{"compound": "Bi2OSe2", "space_group": "Pnma", "method": "DFT (r2SCAN)", "formation energy per atom [eV atom⁻¹]": -0.71}
{"compound": "Lu3CuBS6Cl", "space_group": "P63mc", "method": "r2SCANh", "calculated band gap [eV]": 2.55}
{"compound": "orthorhombic SrKI3", "space_group": "Pnma", "method": "r2SCAN+rVV10", "average volume per atom [A^3/atom]": 43.5}
{"compound": "monoclinic Na3Nb3O12B2", "space_group": "Cc", "method": "DFT (r2SCAN)", "average volume per atom [A^3/atom]": 11.8}